At the PBEsol level, TiO (Fm-3m) shows a density of states within about 0.2 eV of the Fermi energy of 0.634 states/eV per atom.

According to PBEsol, NiPt2Fe (P4/mmm) (remark: doubtful) has a density of states within about 0.2 eV of the Fermi energy of 0.866 states/eV per atom.

According to LDA, ordered Mn3Si0.5Sn0.5C (P4/mmm) has a density of states within about 0.2 eV of the Fermi energy of 0.725 states/eV per atom, a spin polarisation near the Fermi level of -32.35 % and a largest local magnetic moment (spin contribution) of 0.914 μ_B.

At the PBEsol level, RuZnAs2 (R3m) shows a density of states within about 0.2 eV of the Fermi energy of 0.741 states/eV per atom and an average band velocity magnitude at EF of 3.751 10⁵ m/s.

According to r2SCAN, ZnReTaMg (F-43m) has a density of states within about 0.2 eV of the Fermi energy of 0.452 states/eV per atom and an average band velocity magnitude at EF of 6.015 10⁵ m/s.

According to PBE, Ga5Sb3Bi2 (R3m) (on the lattice of In5Sb3Bi2) (remark: doubtful) has a density of states within about 0.2 eV of the Fermi energy of 0.139 states/eV per atom.

According to PBEsol, TiZrHfN3 (P3m1) (-2% uniaxial strain along [0001]) has a density of states within about 0.2 eV of the Fermi energy of 0.336 states/eV per atom, an E_strained − E_unstrained of 4.675 meV atom⁻¹ and a uniaxial stress (tension positive) of -6.922 GPa.

According to PBE, TaTiGe2Si2 (F222) (+3% shear strain between [010] and [001]) has a density of states within about 0.2 eV of the Fermi energy of 0.290 states/eV per atom, an E_strained − E_unstrained of 3.523 meV atom⁻¹ and a shearing stress (τ) of 2.442 GPa.

At the RPBE level, AlCuNiRu (P4mm) (+2% uniaxial strain along [001], other dimensions held) shows a density of states within about 0.2 eV of the Fermi energy of 1.088 states/eV per atom, an average band velocity magnitude at EF of 2.461 10⁵ m/s, an E_strained − E_unstrained of 3.338 meV atom⁻¹ and a uniaxial stress (tension positive) of 3.897 GPa.

At the RPBE level, RuFe2Ni (P4/mmm) (+3% uniaxial strain along [001]) shows a density of states within about 0.2 eV of the Fermi energy of 1.498 states/eV per atom, an average band velocity magnitude at EF of 1.985 10⁵ m/s, a spin polarisation near the Fermi level of -17.36 % and a largest local magnetic moment (spin contribution) of 2.435 μ_B.

According to PBEsol, NiCo3Si4 (R3) (-4.5% uniaxial strain along [1-100]) has a density of states within about 0.2 eV of the Fermi energy of 0.399 states/eV per atom and a uniaxial stress (tension positive) of -15.71 GPa.

At the PBE level, CoFe2Mn (P2/m) (+2% biaxial strain in the (001) plane) shows a density of states within about 0.2 eV of the Fermi energy of 1.130 states/eV per atom, a spin polarisation near the Fermi level of 36.34 %, a largest local magnetic moment (spin contribution) of 2.343 μ_B, an E_strained − E_unstrained of 7.665 meV atom⁻¹ and an average in-plane stress (tensile positive) of 5.319 GPa.